First-principles data

r²SCAN predicts that Zn9Ru2La3 in #71 has an electronic DOS at the Fermi energy of 0.61 per eV per atom.

HSE06 gives MnZnMg30O32 in #123 a size of the largest magnetic moment inside any manganese atomic sphere of 4.21 μ_B.

r²SCAN gives Sc8Ru2Au in Imm2 a wavelength of the reflectance dip of 460 nm and a reflectivity at the dip of 48 %.

r2SCAN shifted to the HSE06 gap gives La4K5Si4O16F in #82 a refractive index in the long-wavelength limit of 1.72, a high-frequency dielectric constant of 2.97, a refractive index at 589 nm of 1.74, a birefringence in the long-wavelength limit of 0.012, a 589 nm birefringence of 0.012 and an Abbe's number of 60.

r²SCAN predicts that Ni3CoTi4 in #51 has a magnetization M of 0.16 μ_B/atom.

r²SCAN gives AcIrBeN in P4/nmm an Ac 6d orbital occupancy per atom of 1.4, an occupied Ac 6d band center relative to the Fermi level of -2.74 eV, an Ac 5f orbital occupancy per atom of 0.4, an occupied Ac 5f band center relative to the Fermi level of -2.44 eV, an Ir 5d orbital occupancy per atom of 7.9 and an occupied Ir 5d band center relative to the Fermi level of -2.45 eV.

r²SCAN gives InCuHf in #186 an avg. Im ε_inter for λ from 800 to 2500 nm of 25.

r²SCAN gives ScPaS3 in Cmcm a Pa-projected spin moment magnitude from a calculation with spin-orbit coupling of 1.02 μ_B.

r²SCAN predicts that ZnAu3Sc4 in #166 has a G of 41.8 GPa, a Young's modulus of 111 GPa, a Poisson ratio (ν) of 0.33, a crystal density of 9.03 g/cm³, a bulk modulus (K) of 106 GPa and a Ranganathan–Ostoja-Starzewski anisotropy index of 0.60.

r²SCAN gives GaInMgSc in #47 a Sc-3d N(EF) per eV per Sc atom of 0.62, an In-5s N(EF) per eV per In atom of 0.030, an In-5p N(EF) per eV per In atom of 0.21, a Ga-4s N(EF) per eV per Ga atom of 0.029 and a Ga-4p N(EF) per eV per Ga atom of 0.19.

r2SCAN+rVV10 gives C10H8N2Se in #2 an electron mass 2° off the ab-plane normal of 1.5 m₀, an electron effective mass in a direction tilted 16 degrees from the a axis of 2.6 m₀ and a me* (14° from [110]) of 7.6 m₀.

r²SCAN predicts that Zr10Ga6N in P-31m has a bare Drude plasma energy of 2.46 eV, a minimum Drude plasma frequency over polarization directions of 1.90 eV, a lowest plasmon energy ħω_pl of 16.72 eV, a solar absorptance of an opaque sample of 48 %, a light transmittance τv of a 10 nm layer of 27 % and a spectral width of the hyperbolic regime of 0.00 eV.

r²SCAN predicts that Pd8Mn2As in #123 has a bulk resistivity times mean free path along the axis where the product is largest of 45.7 ×10⁻¹⁶ Ω m².

r²SCAN gives BiSb3O9 in #11 a shortest Sb–O bond length of 1.88 angstrom and a shortest Bi–O bond length of 2.34 angstrom.

r2SCAN+rVV10 predicts that In2GeS in #122 has an electron effective mass of 0.05 m₀.

r2SCAN shifted to the HSE06 gap gives clinopyroxene MgGeO3 in C2/c a refractive index in the long-wavelength limit of 1.75, a high-frequency dielectric constant of 3.05, a refractive index at 589 nm of 1.77, a birefringence in the long-wavelength limit of 0.021, a 589 nm birefringence of 0.020 and an Abbe's number of 50. When MgGeO3 (phase not stated) is measured, the refractive index is 1.741 (at 589 nm, least principal value).

r2SCAN+U predicts that WInMnO6 in #102 has a Mn-projected spin moment magnitude from a calculation with spin-orbit coupling of 3.40 μ_B and a total spin magnetization with SOC of 4.00 μB per formula unit.

r2SCAN+rVV10 gives SnCs2I5Cl in #107 a computed spin-orbit-corrected direct band-gap energy of 0.38 eV.

r²SCAN gives Zn6Ni6La in #71 a 11 component of the elastic stiffness tensor in Voigt notation of 219 GPa, a 12 component of the elastic stiffness tensor in Voigt notation of 88.8 GPa, a 13 component of the elastic stiffness tensor in Voigt notation of 91.6 GPa, a 22 component of the elastic stiffness tensor in Voigt notation of 251 GPa, a 23 component of the elastic stiffness tensor in Voigt notation of 60.6 GPa and a 33 component of the elastic stiffness tensor in Voigt notation of 239 GPa.

r²SCAN predicts that CuZn2 in Cmcm has a 11 component of the elastic stiffness tensor in Voigt notation of 164 GPa, a 12 component of the elastic stiffness tensor in Voigt notation of 105 GPa, a 13 component of the elastic stiffness tensor in Voigt notation of 82.7 GPa, a 22 component of the elastic stiffness tensor in Voigt notation of 176 GPa, a 23 component of the elastic stiffness tensor in Voigt notation of 77.0 GPa and a 33 component of the elastic stiffness tensor in Voigt notation of 220 GPa.

r²SCAN gives Ta2Am2O7 in #227 an electronic DOS at the Fermi energy of 0.56 per eV per atom.

r²SCAN predicts that Mg6LaSr5 in #71 has a La 5d orbital occupancy per atom of 3.2, an occupied La 5d band center relative to the Fermi level of -0.99 eV, a La 4f orbital occupancy per atom of 0.1 and an occupied La 4f band center relative to the Fermi level of -0.45 eV.

r²SCAN gives CuY3Se2 in #12 a CIELAB lightness L* of 62, a CIELAB a* of 5, a b* value of 9 and a C* value in CIELAB color space of 11.

r²SCAN predicts that Pt3Pd2Rh2 in #12 has a Rh-4d N(EF) per eV per Rh atom of 1.63, a Pd-4d N(EF) per eV per Pd atom of 0.93 and a Pt-5d N(EF) per eV per Pt atom of 1.12.

r2SCAN+U gives Mo2CrAgO8 in #164 an O 2p orbital occupancy per atom of 4.8 and a centre of gravity of the occupied O 2p states with respect to the top of the valence band of -3.20 eV.

HSE06 predicts that Bi2PaMoO8 in Cmmm has a size of the largest magnetic moment inside any molybdenum atomic sphere of 0.47 μ_B.

r2SCAN shifted to the HSE06 gap gives SrGeSeO6 in #163 a n(E ⊥ c) at 589 nm of 1.84 and an index of refraction along c at a wavelength of 589 nm of 1.80.

r²SCAN gives TcMgLa2O6 in #12 an E_hull of 9 meV per atom, a cohesive energy of 6.34 eV atom⁻¹ and a crystal density of 6.60 g/cm³.

r2SCAN+rVV10 predicts that C18H18O4 in #2 has an electron effective mass in a direction tilted 25 degrees from the a axis of 7.0 m₀ and a me* (8° from [1−10]) of 20 m₀.

r²SCAN gives AuV2TaN in #123 a D(EF) with spin-orbit interaction of 0.53 per eV per atom.

r2SCAN+rVV10 gives TlRbI2 in #123 a centre of gravity of the occupied I 5p states with respect to the top of the valence band of -1.06 eV.

r²SCAN gives Ga4YCa2 in #71 an E_form of -0.64 eV atom⁻¹.